Computed values

## ordered Ga0.75Al0.25P0.75As0.25 (Cm), under biaxial strain of +2.4% in the (001) plane, other dimensions fixed
PBE results
computed smallest direct gap: 1.106 eV

## PtS2 (platinum disulfide) (P-3m1), under uniaxial strain of +2% in the [1-100] direction
GFN1-xTB (tight binding) results
energy relative to the unstrained structure: -196.0 meV per atom
uniaxial stress σ (positive in tension): -2.423 GPa

## Fe1 Mo3 N4 (P2/m)
PBE results
minimum distance from N to its nearest neighbors: 2.120 Å
distance from N to its farthest first-shell neighbor: 2.185 Å

## Al1 Tl1 (Cmmm)
rev-vdW-DF2 results
density of states within about 0.2 eV of the Fermi energy: 0.444 states/eV per atom
Fermi-surface average of v_F: 13.55 10⁵ m/s